First-principles data

Task: estimate the r2SCAN+rVV10 result for NaScZrTe4 (#160).
Answer: IP of the freestanding monolayer 5.44 eV, ΔE_vac across an isolated layer 1.37 eV, calculated band gap increase from bulk to freestanding monolayer 0.00 eV and net magnetic moment per unit area of a freestanding monolayer 0 μB per nm²